Computed values

formula	theory	remark	Ed (hopping, easiest direction) [eV]
a single Cu adatom on W(110) with Al in a quarter of its top layer	r²SCAN+rVV10	not checked against measurements; the added element's arrangement is assumed	0.501
single Hf atom adsorbed on Co(0001)	RPBE	the same calculation in r2SCAN+rVV10 missed its lab check on barriers	0.195
single Mo atom adsorbed on Ru(0001)	RPBE	the same calculation in r2SCAN+rVV10 missed its lab check on barriers	0.557
a single Ru adatom on Mo(110) under 3% of biaxial compression	GGA-PBEsol	not checked against measurements	0.781